When the Cd_Au defect in hexagonal AuBaCu in No. 187 (1 in 8) is calculated with LDA (remark: doubtful), the DOS near EF (about ±0.4 eV) is 0.434 states/eV per atom.